Computed values

α-cristobalite SiO2(101) with a single-silanol density of 4.9 nm⁻², band of the O-H stretch of OH bonded to Si (the higher in wavenumber of 2 such; one mode per cell) at the reacting site after the step O-HfCl3* + Me2NNH2 → O-HfCl2(NHNMe2)* + HCl (earlier: HfCl4 binds at O-H and loses Cl as HCl), 1.6 nm² per periodic cell by rev-vdW-DF2 (remark: the product may have lower forms) → average length of the stretching bonds 0.970 Å